Calculated properties

a vacancy of S in free-standing monolayer MoS2 (2H) under 2% biaxial compression / r2SCAN+rVV10 / favored charge state with the Fermi energy at the gap centre: 0.00 e
substrate-free 1L 2H-MoTe$_{2}$ with one Au adatom / rev-vdW-DF2 (remark: a further charge may be stable) / favored charge state with the Fermi energy at the gap centre: 0.00 e
N$_{2}$ substituting for S in freestanding monolayer 2H-WS$_{2}$ / hybrid DFT (HSE06) (remark: a charge is only barely stable) / favored charge state with the Fermi energy at the gap centre: 0.00 e / most positive thermodynamically stable charge: 1 e / lower limit of the stable charge-state range: -1 e
Si adatom on a freestanding h-BN monolayer / dielectric-dependent range-separated hybrid r2SCAN (remark: a charge is only barely stable) / favored charge state with the Fermi energy at the gap centre: 0.00 e / most positive thermodynamically stable charge: 2 e / lower limit of the stable charge-state range: -1 e
O at the Se site of monolayer PdSe$_{2}$ in the pentagonal phase (free-standing) / rev-vdW-DF2 / favored charge state with the Fermi energy at the gap centre: 0.00 e
titanium atom replacing molybdenum next to a missing selenium atom in a free-standing 2H-MoSe$_{2}$ monolayer / hybrid DFT (HSE06) / favored charge state with the Fermi energy at the gap centre: -1 e / most positive thermodynamically stable charge: 0.00 e / lower limit of the stable charge-state range: -2 e
substrate-free 1L 2H-WSe$_{2}$ with one Br adatom / r2SCAN+rVV10 / favored charge state with the Fermi energy at the gap centre: -1 e
V_S in free-standing monolayer 1T-PtS$_{2}$ / dielectric-dependent range-separated hybrid r2SCAN / favored charge state with the Fermi energy at the gap centre: 0.00 e / most positive thermodynamically stable charge: 1 e / lower limit of the stable charge-state range: -1 e
Fe on Pt's site in free-standing monolayer 1T-PtSe2 / dielectric-dependent range-separated hybrid r2SCAN / favored charge state with the Fermi energy at the gap centre: 0.00 e / most positive thermodynamically stable charge: 1 e / lower limit of the stable charge-state range: -1 e
S at the Pd site of monolayer PdS$_{2}$ in the pentagonal phase (free-standing) / hybrid DFT (HSE06) / favored charge state with the Fermi energy at the gap centre: 0.00 e / one and only stable charge state: 0.00 e
H on S's site in free-standing monolayer 1T-SnS2 / hybrid DFT (HSE06) / favored charge state with the Fermi energy at the gap centre: 1 e / most positive thermodynamically stable charge: 1 e / lower limit of the stable charge-state range: -1 e
Bi on In's site in free-standing monolayer InSe / rev-vdW-DF2 / favored charge state with the Fermi energy at the gap centre: 0.00 e
vacancy of P beside a vacancy of P in the same plane in free-standing monolayer phosphorene / hybrid DFT (HSE06) / favored charge state with the Fermi energy at the gap centre: 0.00 e / one and only stable charge state: 0.00 e
Sn-doped puckered GeSe monolayer, Sn on the Ge sublattice, free-standing / rev-vdW-DF2 / favored charge state with the Fermi energy at the gap centre: 0.00 e
S on Ti's site in free-standing monolayer TiS3 / dielectric-dependent range-separated hybrid r2SCAN / favored charge state with the Fermi energy at the gap centre: 0.00 e / most positive thermodynamically stable charge: 1 e / lower limit of the stable charge-state range: 0.00 e
an adatom of Se on the Se face on free-standing monolayer WSSe (Janus 2H) / dielectric-dependent range-separated hybrid r2SCAN / favored charge state with the Fermi energy at the gap centre: 0.00 e / most positive thermodynamically stable charge: 0.00 e / lower limit of the stable charge-state range: -1 e